- double perovskite Sr2InOsO6: r²SCAN electrons per atom (filled shells, O 2p) 5.1, band centre from the valence band top (filled shells, O 2p) -3.48 eV
- SrPrCuTe3 (#63): r2SCAN+rVV10 nearest neighbours (Cu–Te) 2.65 Å, nearest neighbours (Pr–Te) 3.14 Å, nearest neighbours (Sr–Te) 3.33 Å
- Cs2Li4BiSb (#25): r2SCAN+rVV10 shifted to the HSE06 gap refractive index at long wavelengths 2.55, electronic permittivity 6.49, refractive index at 589 nm 3.21, birefringence at long wavelengths 0.043, birefringence at 589 nm 0.309, onset of direct absorption at 1 per μm 1.78 eV
- La2CoIr (#38): r²SCAN net moment 0.0 μB/atom